{"formula": "Al1 Cu2 O4 Sc1", "sg": "C2/m", "xc": "r2SCAN", "volume [Å³/atom]": 11.3}
{"formula": "CrTc2O2F7", "sg": "C2", "case": "(011) surface", "xc": "r2SCAN+U", "remark": "may be polar", "surface energy [J/m2]": 0.99}